DFT results

Crystal & Symmetry & Method & Remark & Energy of mixing from IrPt2NiSi4 and CoPt2NiSi4 in the Pm structure [meV/atom] \\
\hline
CoIrPt4Ni2Si8 & Cm & r2SCAN & doubtful: it includes the strain energy of another functional's geometry & 0.485 \\